WIrO4 (space group Cmmm) by DFT (LDA) -> density of states within about 0.2 eV of the Fermi level 0.269 states/eV per atom
WGeSi (space group I4mm) by LAK -> density of states within about 0.2 eV of the Fermi level 0.099 states/eV per atom